Crystal  Symmetry  Method  Result
CsAg2CuS2  C2/m  r2SCAN+rVV10 shifted to the HSE06 gap  RI (λ = 589 nm, ⊥ ab plane) 2.18; refractive index along the b axis at 589 nm 2.40; refractive index for 589 nm light polarised parallel to the a-axis 2.44
Sc₄HfAl₅  #123  r2SCAN meta-GGA  intraband plasma frequency 3.86 eV; rms band velocity at the Fermi level 4.28 ×10⁵ m/s; ρλ 16.0 ×10⁻¹⁶ Ω m²; smallest intraband plasma frequency 3.04 eV; maximum plasma frequency 4.22 eV; resistivity × MFP along the best axis 13.4 ×10⁻¹⁶ Ω m²